Computed values

K2CdBr2Cl2 (space group #12) by HSE06 -> minimum first-shell distance around Br 2.882 Å, distance from bromine to the furthest atom in its first coordination sphere 2.882 Å
RbPBr6 (space group #12) by HSE06 -> minimum first-shell distance around Br 2.327 Å, distance from bromine to the furthest atom in its first coordination sphere 2.359 Å
Cd3PBrI2 (space group #6) by r2SCAN -> minimum first-shell distance around Br 2.801 Å, distance from bromine to the furthest atom in its first coordination sphere 2.861 Å
KTl2InBr4 (space group #10) by r2SCAN -> minimum first-shell distance around Br 3.291 Å, distance from bromine to the furthest atom in its first coordination sphere 3.360 Å
Cs2KInBr4 (space group #10) by r2SCAN -> minimum first-shell distance around Br 3.345 Å, distance from bromine to the furthest atom in its first coordination sphere 3.622 Å
ordered AuBr1.5Cl0.5 (space group #6) by r2SCAN+D3(BJ) -> minimum first-shell distance around Br 2.556 Å, distance from bromine to the furthest atom in its first coordination sphere 2.559 Å